Computed values

At the HISS level, a Si dangling bond (backed by three O) with added NH2 near the interface of SiO2 on Si(001) (a-SiO2 side of interface 1, d = 3.1 Å) (remark: one site in one model; the site was built around H, so may be tight; a lower structure may be missing; not checked against measurements) shows a binding energy with respect to a gas-phase NH2 radical, positive when bound, with charge q = 0 before and after of 5.37 eV, a binding energy (positive if bound) relative to a free NH2 radical (Fermi level at the VBM of Si) of 4.94 eV, a binding energy (positive if bound) relative to a free NH2 radical (Fermi level at mid-gap of Si) of 5.37 eV and a binding energy (positive if bound) relative to a free NH2 radical (Fermi level at the CBM of Si) of 5.37 eV.